| Compound | Space group | Functional | Result |
|---|---|---|---|
| CuAuTeSe3 | P21/m | DFT-HSE06 | formation energy -0.10 eV per atom |
| rhombohedral GaSiTe | R3̄m, no. 166 | an optimally tuned hybrid (PBE-based) | tuned share of exact exchange at short range 31.3 %; spread of the Wannier function that it's tuned on 2.13 Å² |